DFT results

substitutional Fe on an In site near the amorphous HfO2/amorphous In2O3 interface, within non-crystalline In2O3, 3.0 Å from interface no. 1
functional: HISS
remark: one site in one model; includes a wider rearrangement of the stack; involves a charge at which the stack's own anions bond to each other
(+3/+2) charge transition level above the VBM of amorphous In2O3: 1.40 eV